{"compound": "V5O11", "space_group": "C2/m", "method": "r2SCAN", "ρ [g cm⁻³]": 3.63, "signed distance to the hull of all other phases (positive above) [meV/atom]": 56, "cohesive energy (E_coh) [eV/atom]": 5.93, "D(EF) [per eV per atom]": 0.23}